Formula & Space group & System & Method & Remark & Result \\
\hline
LiBaGaP$_2$ & C2/m & (001) surface plane, 8.3 Å film & r2SCAN+D3(BJ) & - & ionization potential 3.14 eV \\
Sc$_7$InN$_8$ & Pmmm & silicon at the nitrogen position (SiN) (site 2 of 5), 1 in 16 & r2SCAN & - & calculated gap between filled and empty levels 0.000 eV \\
SrLaGa2 & P21/m & (010) surface, 10.8 Å film & HSE06 & doubtful: it includes the strain energy of another functional's geometry & surface energy 0.89 J/m2 \\
Nb$_3$Au & Pm$\bar{3}$n & vanadium at the niobium position, 8.33% V & PBEsol & - & density of states within about 0.4 eV of the Fermi level 1.159 states/eV per atom; spin polarisation near the Fermi level 1.95 %; net spin moment of the cell 1.309 μB; largest spin moment on one atom 0.618 μB \\
Sr$_2$Ag$_3$ZnAl$_4$ & C222 & magnesium at the silver position (MgAg) (4-fold site), 1 in 9 & HSE06 & - & substitution energy 0.28 eV \\
cubic perovskite SrFeO3 & Pm-3m & Ge substituting for Fe, 12.5% Ge & r2SCAN & - & lattice constant a 3.829 Å; mean distance from the doped site to its 6 nearest neighbours 1.898 Å; change in volume per atom 0.183 % \\
c-BAs & - & gold at the boron position (AuB), 1 in 27 & PBEsol & doubtful & net spin moment of the cell 0.177 μB; largest spin moment on one atom 0.018 μB \\
Y$_5$Si$_3$ & P6$_3$/mcm & rhenium at the silicon position (ReSi), 1 in 12 & BLYP & - & density of states within about 0.4 eV of the Fermi level 0.676 states/eV per atom \\